VMo (Fd-3m, No. 227) / DFT-HSE06 / theoretical bandgap 0.0 eV